Crystal  Symmetry  Method  Remark  Electron band mass [m_0]
Mg3Cd3SeS5  P31m  GGA-PBE  -  0.18
CsH6KMn  F-43m  AM05  -  3.25
HfO4Zr  C2/m  GLLB-SC  doubtful  1.76
α-GeS  -  LDA  -  0.25
PtS4Sn  Imma  GGA-PBE  -  0.46
CdMgO4Zn2  P3m1  PBE+D3  -  0.18
AlInO3  R3c  GGA-PBEsol  -  0.28
AlGaIn2S6  P1  LDA  -  0.24